DFT results

[PET-OMat-S (machine-learned potential)] Hf3NbN4 [R-3m]: lowest zone-center optical phonon frequency (negative if imaginary) = 88.57 cm⁻¹
[rMS-RPBEl] Ti-Mn-Bi compound Ti4MnBi2 [I4/mcm, tetragonal], (100) slab, 10.4 Å film (remark: doubtful): vacuum work function = 4.05 eV
[HSE03] Fe3Si [Fm-3m], Cu substituting for Si, 25% Cu: electronic DOS in a window of about ±0.4 eV centered on the Fermi energy = 0.484 states/eV per atom, spin polarization ratio near the Fermi energy = -50.17 %, net spin magnetisation per cell = 34.12 Bohr magnetons, maximum spin magnetic moment on a single atom = 3.045 Bohr magnetons
[r2SCAN+D3(BJ)-ATM] magnesium vanadium rhodium boride (Mg2VRh5B2) [P4/mbm, tetragonal], neutral Rh-on-vanadium antisite (Rh_V), 40-atom cell: electronic DOS in a window of about ±0.4 eV centered on the Fermi energy = 0.372 states/eV per atom, spin polarization ratio near the Fermi energy = 10.45 %, net spin magnetisation per cell = 1.41 Bohr magnetons, maximum spin magnetic moment on a single atom = 0.658 Bohr magnetons
[HSE12s] copper cadmium tin telluride (Cu2CdSnTe4) [I-42m, tetragonal], Cu-site Na (Na_Cu), 1 in 8: calculated E_gap (HOMO-LUMO) = 0.904 eV
[rev-vdW-DF2] Ir-Rh compound Ir3Rh, (111) slab, about 9 Å thick (remark: doubtful): electronic DOS in a window of about ±0.2 eV centered on the Fermi energy = 1.132 states/eV per atom
[vdW-DF2] V3SiC [Cmcm, orthorhombic], (110) slab, 11.5 Å film (remark: doubtful: it includes the strain energy of another functional's geometry): surface energy = 2.35 J m⁻²
[r2SCAN] Hf-Nb-Al compound Hf2NbAl [P4/mmm, tetragonal], neutral Al-on-Hf antisite (Al_Hf), 32-atom cell, from the pure elements: defect formation enthalpy ΔH_f = -0.61 eV
[r2SCAN] ordered Mg0.125Cd0.875O [P3m1, trigonal], Cd-site Cu (Cu_Cd) (site 1 of 3), 7.14% Cu: a-axis lattice constant = 7.140 Å, lattice parameter c = 5.551 Å, average distance from the dopant site to its 4 nearest neighbors = 1.972 Å, ΔV/V (per-atom volumes) = -2.014 %
[HSE06+D3(BJ)] copper hafnium selenide (Cu2HfSe3) [P21/m, monoclinic], two-dimensional (2D) nanosheet, 2 layers: E_vac − E_VBM = 5.39 eV
[r2SCAN] stannite-type SnHgCu2Te4, Hg-site W (W_Hg), 1 in 4 (remark: doubtful: the moment doesn't fit the electron count, so bands are partly filled on this k-mesh): net spin magnetisation per cell = 1.272 Bohr magnetons, maximum spin magnetic moment on a single atom = 0.841 Bohr magnetons
[r2SCAN+SOC] tantalum niobium carbide (TaNb2C3) [P4/nmm, tetragonal], (100) slab, 4.7 Å film: vacuum work function = 4.02 eV
[r2SCAN] Mg-La-Zn-In compound MgLaZn2In [I-4m2, tetragonal], (100) slab, 4.4 Å film: vacuum work function = 3.51 eV
[r2SCAN+rVV10] TiNi7 [P-6m2], neutral Ti-on-Ni antisite (site 1 of 3), 24-atom cell, Ni-rich (remark: doubtful: it includes the strain energy of another functional's geometry): defect formation enthalpy ΔH_f = -1.12 eV
[r2SCAN] Si3C [Cmcm, orthorhombic], (001) slab, 8.3 Å film: mean NN distance = 1.858 Å, geometric slab thickness excluding atomic radii = 6.628 Å, shortest interatomic distance d_min = 1.787 Å
[LDA] ordered Mg3In0.5Al0.5 [P4/mmm, tetragonal]: electronic DOS in a window of about ±0.4 eV centered on the Fermi energy = 0.416 states/eV per atom
[rVV10] PdTeO3 [P21/m, monoclinic], two-dimensional (2D) nanosheet, 2 layers: calculated E_g (direct) = 1.071 eV
[PBEsol] zirconium tantalum silicide (Zr2Ta3Si4) [P21/c, monoclinic]: electronic DOS in a window of about ±0.4 eV centered on the Fermi energy = 0.349 states/eV per atom
[HSE06] AlGaPSb [Cm, monoclinic]: ΔH_f = -0.37 eV atom⁻¹
[TASK] Zr-Ta-Ir compound Zr2Ta3Ir [P63/mmc, hexagonal], (10-10) slab, 4.8 Å film: electronic DOS in a window of about ±0.2 eV centered on the Fermi energy = 1.027 states/eV per atom
[PBEsol] Fe-Rh-Au-Al compound Fe2Rh5AuAl4 [I4/mmm, tetragonal]: calculated VBM–CBM gap = 0.00 eV
[HSE06] In6N5As [Cm, monoclinic], neutral In vacancy (V_In) (site 3 of 4), 36-atom cell: calculated largest energy gap near the Fermi level = 0.377 eV, calculated E_gap (HOMO-LUMO) = 0.000 eV
[r2SCAN+SOC] barium copper hafnium selenide (BaCu2HfSe4) [I222, orthorhombic], (100) slab, 12.6 Å film (remark: doubtful: it includes the strain energy of another functional's geometry): surface energy = 0.44 J m⁻²
[BEEF-vdW] ordered Sc0.5Al0.5N [P4mm, tetragonal], neutral Al vacancy (V_Al) (site 2 of 3), 48-atom cell (remark: doubtful: the moment doesn't fit the electron count, so bands are partly filled on this k-mesh): calculated largest energy gap near the Fermi level = 0.500 eV, calculated E_gap (HOMO-LUMO) = 0.000 eV
[MS2] lithium scandium iodide (LiScI4) [C2/m, monoclinic], two-dimensional (2D) nanosheet, 2 layers (remark: doubtful): hole effective mass m_h* harmonically averaged over directions = 0.711 mₑ
[SevenNet-l3i5 (machine-learned potential)] V-Mo-Cr compound V8Mo4Cr [C2/m, monoclinic]: bulk modulus B_0 = 185 GPa
[SevenNet-0 (machine-learned potential)] SrCaAuAl [Amm2]: lowest zone-center optical phonon frequency (negative if imaginary) = 65.39 cm⁻¹
[HSE06] AlB3P2As2 [P3m1, trigonal], P-site Se (Se_P) (site 1 of 2), 1 in 8 (remark: doubtful: it includes the strain energy of another functional's geometry): ΔE_sub = 1.92 eV
[HSE03] scandium manganese palladium germanide (Sc3Mn2PdGe3) [Amm2, orthorhombic], (010) slab, 5.6 Å film (remark: not the ground state; doubtful: it includes the strain energy of another functional's geometry): surface energy = 1.65 J m⁻²
[PET-OMAD-S (machine-learned potential)] titanium zirconium molybdenum carbide (Ti2ZrMoC4) [R3m, rhombohedral]: bulk modulus B_0 = 254 GPa
[PBEsol] lead strontium calcium telluride (Pb2SrCaTe4) [P2/m, monoclinic]: conduction-band effective mass = 0.19 mₑ
[HSE06] CoPtNi2 [I4/mmm] (remark: doubtful: the cell isn't fully relaxed): electronic DOS in a window of about ±0.4 eV centered on the Fermi energy = 0.487 states/eV per atom, spin polarization ratio near the Fermi energy = -63.76 %, maximum spin magnetic moment on a single atom = 2.142 Bohr magnetons